| Compound | Symmetry | System | Functional | Result |
|---|---|---|---|---|
| KFeP | P4/nmm | - | r2SCAN+rVV10 | area-normalized exfoliation energy 21.3 meV Å⁻² |
| Ni11Ge2Se4 | P4mm | - | r2SCAN+rVV10 | D_calc 7.96 g/cm3; decomposition energy ΔEd (compound minus competing phases) 24 meV/atom; E_coh per atom 4.58 eV/atom; Fermi-level density of states 0.45 per eV per atom |
| Sc3CoSb2 | Pnma | - | DFT (r2SCAN) | largest atomic magnetic moment 0.72 Bohr magnetons; μ_0M_s 0.00 T; magnitude of the spin polarisation of the Fermi-level density of states 0.00 %; lowest energy among non-FM spin configurations, referenced to FM -6 meV per magnetic atom |
| MgGa2SnN4 | Pmn21 | - | r2SCAN+rVV10 | volume per atom 12.5 Å^3/atom |
| Sr3Al3N5 | P-1 | - | r2SCAN+rVV10 | D_calc 4.30 g/cm3; decomposition energy ΔEd (compound minus competing phases) -3 meV/atom; E_coh per atom 5.08 eV/atom |
| TiTa2B2 | P4/mbm | (110)-oriented surface | DFT (r2SCAN) | work function Φ 3.64 eV |
| TlCuTe | P2_1/m | (100)-oriented surface | r2SCAN+rVV10 | surface energy per unit area 0.32 J/m² |
| TiGe2 | P6_222 | (11-20)-oriented surface | DFT (r2SCAN) | work function Φ 3.97 eV |